Simulation summary

crystal	space group	system	method	remark	result
Cr2Al9	P21/c	-	PBEsol	-	density of states within about 0.4 eV of the Fermi level 0.533 states/eV per atom; spin polarisation near the Fermi level -24.07 %; largest spin moment on one atom 0.564 μB
Rb2Ag2HfSe4	C222	-	PBE0	-	computed band gap 3.1 eV
ZnGa2GeO6	P-6m2	at the lattice parameters of ZnIn2GeO6	r2SCAN	-	computed band gap 0.0 eV
TiCu2Al	P6_3/mmc	-	HSE03	-	computed band gap 0.0 eV
Heusler TiPd2Al	-	-	HSEsol	-	volume 15 Å³ per atom
Ni2Au2In3Sn	Pmm2	-	r2SCAN	doubtful: it includes the strain energy of another functional's geometry	formation energy -0.1 eV per atom
Cd4Mg3ZnS2Te6	Cm	under +1.5% shear between [010] and [100]	PBEsol	-	hole mass (harmonic mean over directions) 0.293 m_e; energy relative to the unstrained cell 0.254 meV/atom; shear stress 0.180 GPa
Y2C3N6	C2/m	-	HSE06	-	shortest distance from Y to its first shell of neighbours 2.335 Å; longest distance from Y to its first shell of neighbours 2.509 Å